DFT results

We ran DD-PBE0 on HSE06 geometries on Na(Mg)–N(O) in B1 magnesium oxide (charge -1, spin 1/2, about C4v symmetry, nucleus: Mg with 5 O at 2.09 to 2.14 Å and 1 N at 2.12 Å, 2.12 Å from the atom with the most spin, mean of 4 alike) (remark: the isotropic part lacks core polarization) and found that its ²⁵Mg Fermi contact term a_iso is 3.58 MHz and its anisotropic ²⁵Mg hyperfine coupling constant b (A∥ = a + 2b) is -0.20 MHz.